compound & symmetry & functional & computed band gap [eV] \\
\hline
aluminate sodalite Ca$_{4}$Al$_{6}$WO$_{16}$ & I-43m, No. 217 & PBE0 & 6.3 \\